DFT results

Na2LiWO3F3 (R3) by WC (remark: doubtful: it includes the strain energy of another functional's geometry) => enthalpy of formation -2.56 eV atom⁻¹